DFT results

Within RPBE//rev-vdW-DF2, the reaction Rh(CH2CHCH2)3* → Rh(CH2CHCH2)2* + CH2CHCH2* on Rh(111) precovered with 7.6 CO per nm² (1.57 nm² cell) (remark: the path may rise further; any barrier to entering the layer is left out; only an estimate, as no saddle converged) is found to have an ETS − E(gas-phase reactant) of 0.62 eV.
Within rev-vdW-DF2, the reaction SiH(CH3)3* → Si(CH3)3* + H* on Ru(0001) precovered with 9.8 O per nm² (1.02 nm² cell) (remark: this method missed its lab check on clean surfaces' barriers; any barrier to entering the layer is left out) is found to have an ETS − E(gas-phase reactant) of -1.09 eV.
*HCOOH → *COOH + *H on CO*-precovered Ir(111), 3.9 CO* nm⁻² (in-plane cell area 1.03 nm²) was studied in RPBE//rev-vdW-DF2 (remark: any barrier to entering the layer is left out), where its ETS − E(gas-phase reactant) equals 1.11 eV.
the reaction MoO2Br2* → MoO2Br* + Br* on Mo(110) precovered with 23.2 B per nm² (1.12 nm² cell) was studied in rev-vdW-DF2 (remark: this method missed its lab check on clean surfaces' barriers; the saddle has no imaginary mode on a rigid slab), where its ETS − E(gas-phase reactant) equals -1.94 eV and its change in transition-state energy from the clean surface, with both energies relative to the gas equals 3.24 eV.
the reaction Ni(EtCp)2* → Ni(EtCp)* + (EtCp)* on Ni/Si-terminated NiSi(111) precovered with 3.9 I per nm² (in-plane cell area 1.54 nm²) was studied in RPBE//rev-vdW-DF2 (remark: the barrier may be too high, as the path starts above the reactants' lowest state; any barrier to entering the layer is left out), where its ETS − E(gas-phase reactant) equals 2.23 eV.